Computed values

RPBE on rescaled r2SCAN geometries run on W (wolfram) [Im-3m], O bound to a monovacancy, vacancies in thermal equilibrium, H2O and H2 partial pressures of 1 bar each, neglecting compound formation (remark: not checked against measurements) finished: log₁₀ solubility of O (O/host atomic ratio) at 100 °C = -49.3, log₁₀ solubility of O (O/host atomic ratio) at 400 °C = -27.8, log₁₀ solubility of O (O/host atomic ratio) at 800 °C = -17.7
r²SCAN run on TiN [Fm-3m], interstitial O, under 1 bar each of H2O and H2, if no compound forms (remark: not checked against measurements) finished: log₁₀ solubility of O (O/host atomic ratio) at 100 °C = -60.7, log₁₀ solubility of O (O/host atomic ratio) at 400 °C = -34.8, log₁₀ solubility of O (O/host atomic ratio) at 800 °C = -22.6
PBEsol on rescaled r2SCAN geometries run on TiSi2 (titanium disilicide) [Fddd], O_{i} defect, P_O2 = 1 bar, solid solution only, compounds not considered (remark: not checked against measurements; beyond the dilute limit, so only a formal value) finished: log₁₀ solubility of O (O/host atomic ratio) at 100 °C = 9.0, log₁₀ solubility of O (O/host atomic ratio) at 400 °C = 2.9, log₁₀ solubility of O (O/host atomic ratio) at 800 °C = 0.2
r²SCAN run on Mo [Im-3m], interstitial O, under 1 bar of O2, if no compound forms (remark: this method missed its lab check on heats of solution; beyond the dilute limit, so only a formal value) finished: log₁₀ solubility of O (O/host atomic ratio) at 100 °C = -0.4, log₁₀ solubility of O (O/host atomic ratio) at 400 °C = -1.6
RPBE on rescaled r2SCAN geometries run on Ti (titanium) [P63/mmc], O bound to a monovacancy, vacancies in thermal equilibrium, H2O and H2 partial pressures of 1 bar each, neglecting compound formation (remark: not checked against measurements; a site further from the vacancy may bind it more; beyond the dilute limit, so only a formal value) finished: log₁₀ solubility of O (O/host atomic ratio) at 100 °C = 10.5, log₁₀ solubility of O (O/host atomic ratio) at 400 °C = 5.2, log₁₀ solubility of O (O/host atomic ratio) at 800 °C = 2.9
r²SCAN run on TaN (tantalum(III) nitride) [P-62m], O_{i} defect, P_O2 = 1 bar, solid solution only, compounds not considered (remark: not checked against measurements; beyond the dilute limit, so only a formal value) finished: log₁₀ solubility of O (O/host atomic ratio) at 100 °C = 25.9, log₁₀ solubility of O (O/host atomic ratio) at 400 °C = 12.0, log₁₀ solubility of O (O/host atomic ratio) at 800 °C = 5.5
r2SCAN+rVV10 on rescaled r2SCAN geometries run on Au (gold) [Fm-3m], O_{i} defect, p(H2O) = p(H2) = 1 bar, assuming no compound formation (remark: the same calculation in r2SCAN missed its lab check on heats of solution) finished: log₁₀ solubility of O (O/host atomic ratio) at 100 °C = -48.3, log₁₀ solubility of O (O/host atomic ratio) at 400 °C = -27.5, log₁₀ solubility of O (O/host atomic ratio) at 800 °C = -17.7
r²SCAN run on Nb (columbium) [Im-3m], O_{i} defect, p(H2O) = p(H2) = 1 bar, assuming no compound formation (remark: this method missed its lab check on heats of solution; beyond the dilute limit, so only a formal value) finished: log₁₀ solubility of O (O/host atomic ratio) at 100 °C = 25.9, log₁₀ solubility of O (O/host atomic ratio) at 400 °C = 13.7, log₁₀ solubility of O (O/host atomic ratio) at 800 °C = 8.2
r2SCAN+rVV10 on rescaled r2SCAN geometries run on AuAl2 (gold dialuminide) [Fm-3m], O_{i} defect, P_O2 = 1 bar, solid solution only, compounds not considered (remark: not checked against measurements; beyond the dilute limit, so only a formal value) finished: log₁₀ solubility of O (O/host atomic ratio) at 100 °C = 22.0, log₁₀ solubility of O (O/host atomic ratio) at 400 °C = 10.6, log₁₀ solubility of O (O/host atomic ratio) at 800 °C = 5.4
RPBE on rescaled r2SCAN geometries run on Pd2Si (dipalladium silicide) [P-62m], O_{i} defect, p(H2O) = p(H2) = 1 bar, assuming no compound formation (remark: not checked against measurements) finished: log₁₀ solubility of O (O/host atomic ratio) at 100 °C = -29.2, log₁₀ solubility of O (O/host atomic ratio) at 400 °C = -16.8, log₁₀ solubility of O (O/host atomic ratio) at 800 °C = -10.9
PBEsol on rescaled r2SCAN geometries run on RhAl (rhodium aluminide) [Pm-3m], O_{i} defect, p(H2O) = p(H2) = 1 bar, assuming no compound formation (remark: not checked against measurements) finished: log₁₀ solubility of O (O/host atomic ratio) at 100 °C = -39.6, log₁₀ solubility of O (O/host atomic ratio) at 400 °C = -22.7, log₁₀ solubility of O (O/host atomic ratio) at 800 °C = -14.7
r²SCAN run on Ni2Al3 [P-3m1], O_{i} defect, P_O2 = 1 bar, solid solution only, compounds not considered (remark: not checked against measurements; beyond the dilute limit, so only a formal value) finished: log₁₀ solubility of O (O/host atomic ratio) at 100 °C = 30.5, log₁₀ solubility of O (O/host atomic ratio) at 400 °C = 15.1, log₁₀ solubility of O (O/host atomic ratio) at 800 °C = 8.0
RPBE on rescaled r2SCAN geometries run on Pd [Fm-3m], O trapped at a vacancy, vacancies in equilibrium, under 1 bar each of H2O and H2, if no compound forms (remark: not checked against measurements; run without spin, though r2SCAN would give the crystal moments) finished: log₁₀ solubility of O (O/host atomic ratio) at 100 °C = -47.0, log₁₀ solubility of O (O/host atomic ratio) at 400 °C = -26.5, log₁₀ solubility of O (O/host atomic ratio) at 800 °C = -16.9
RPBE on rescaled r2SCAN geometries run on PtAl2 [Fm-3m], interstitial O, under 1 bar each of H2O and H2, if no compound forms (remark: not checked against measurements; a lower, broken-up form of the interstitial isn't counted) finished: log₁₀ solubility of O (O/host atomic ratio) at 100 °C = -13.7, log₁₀ solubility of O (O/host atomic ratio) at 400 °C = -8.1, log₁₀ solubility of O (O/host atomic ratio) at 800 °C = -5.3
r2SCAN+rVV10 on rescaled r2SCAN geometries run on Ag [Fm-3m], interstitial O, under 1 bar of O2, if no compound forms (remark: the same calculation in r2SCAN missed its lab check on heats of solution) finished: log₁₀ solubility of O (O/host atomic ratio) at 100 °C = -4.6, log₁₀ solubility of O (O/host atomic ratio) at 400 °C = -4.5, log₁₀ solubility of O (O/host atomic ratio) at 800 °C = -4.3
PBEsol on rescaled r2SCAN geometries run on Hf (hafnium metal) [P63/mmc], O bound to a monovacancy, exposed to O2 gas at 1 bar, equilibrium vacancy population, compound formation suppressed (remark: not checked against measurements; a site further from the vacancy may bind it more; beyond the dilute limit, so only a formal value) finished: log₁₀ solubility of O (O/host atomic ratio) at 100 °C = 41.6, log₁₀ solubility of O (O/host atomic ratio) at 400 °C = 21.4, log₁₀ solubility of O (O/host atomic ratio) at 800 °C = 12.1
RPBE on rescaled r2SCAN geometries run on NiAl [Pm-3m], interstitial O, under 1 bar of O2, if no compound forms (remark: not checked against measurements) finished: log₁₀ solubility of O (O/host atomic ratio) at 800 °C = -2.3
r²SCAN run on Ni3Si (trinickel silicide) [Pm-3m], O_{i} defect, p(H2O) = p(H2) = 1 bar, assuming no compound formation (remark: not checked against measurements) finished: log₁₀ solubility of O (O/host atomic ratio) at 100 °C = -46.9, log₁₀ solubility of O (O/host atomic ratio) at 400 °C = -27.0, log₁₀ solubility of O (O/host atomic ratio) at 800 °C = -17.6
r²SCAN run on Ni2Si (dinickel silicide) [Pnma], O_{i} defect, P_O2 = 1 bar, solid solution only, compounds not considered (remark: not checked against measurements) finished: log₁₀ solubility of O (O/host atomic ratio) at 100 °C = -6.0, log₁₀ solubility of O (O/host atomic ratio) at 400 °C = -5.4, log₁₀ solubility of O (O/host atomic ratio) at 800 °C = -5.1
PBEsol on rescaled r2SCAN geometries run on Ni3Al (trinickel aluminide) [Pm-3m], O_{i} defect, p(H2O) = p(H2) = 1 bar, assuming no compound formation (remark: not checked against measurements; run without spin, though r2SCAN would give the crystal moments) finished: log₁₀ solubility of O (O/host atomic ratio) at 100 °C = -30.0, log₁₀ solubility of O (O/host atomic ratio) at 400 °C = -17.6, log₁₀ solubility of O (O/host atomic ratio) at 800 °C = -11.7
PBEsol on rescaled RPBE geometries run on Ni (nickel) [Fm-3m], O bound to a monovacancy, 1 bar O2 atmosphere, ferromagnetic host with equilibrium vacancy content, ignoring any compound formation (remark: not checked against measurements) finished: log₁₀ solubility of O (O/host atomic ratio) at 100 °C = -14.0, log₁₀ solubility of O (O/host atomic ratio) at 400 °C = -9.3, log₁₀ solubility of O (O/host atomic ratio) at 800 °C = -7.0
PBEsol on rescaled r2SCAN geometries run on V (vanadium metal) [Im-3m], O_{i} defect, P_O2 = 1 bar, solid solution only, compounds not considered (remark: the same calculation in r2SCAN missed its lab check on heats of solution; run without spin, though r2SCAN would give the crystal moments; beyond the dilute limit, so only a formal value) finished: log₁₀ solubility of O (O/host atomic ratio) at 100 °C = 57.1, log₁₀ solubility of O (O/host atomic ratio) at 400 °C = 29.7, log₁₀ solubility of O (O/host atomic ratio) at 800 °C = 17.1
PBEsol on rescaled r2SCAN geometries run on Ir [Fm-3m], interstitial O, under 1 bar each of H2O and H2, if no compound forms (remark: the same calculation in r2SCAN missed its lab check on heats of solution) finished: log₁₀ solubility of O (O/host atomic ratio) at 100 °C = -68.0, log₁₀ solubility of O (O/host atomic ratio) at 400 °C = -38.7, log₁₀ solubility of O (O/host atomic ratio) at 800 °C = -25.0
PBEsol on rescaled r2SCAN geometries run on TiAl [P4/mmm], interstitial O, under 1 bar of O2, if no compound forms (remark: not checked against measurements; run without spin, though r2SCAN would give the crystal moments; beyond the dilute limit, so only a formal value) finished: log₁₀ solubility of O (O/host atomic ratio) at 100 °C = 45.4, log₁₀ solubility of O (O/host atomic ratio) at 400 °C = 23.0, log₁₀ solubility of O (O/host atomic ratio) at 800 °C = 12.8